Computed values

The reaction O-H* + AlMe2Cl → O-AlMe2* + HCl (first ligand exchange) on α-cristobalite SiO2(101) surface with 4.9 single silanol groups/nm² (simulation cell of area 1.63 nm²) was studied in r²SCAN+rVV10 (remark: this method missed its lab check on barriers), where its activation barrier (from the adsorbed state) equals 0.65 eV, its transition-state energy (relative to the separated reactants) equals -0.81 eV, its reverse barrier (from an intermediate) equals 0.54 eV and its overall barrier (largest rise from any state to a later one, desorption included) equals 0.68 eV.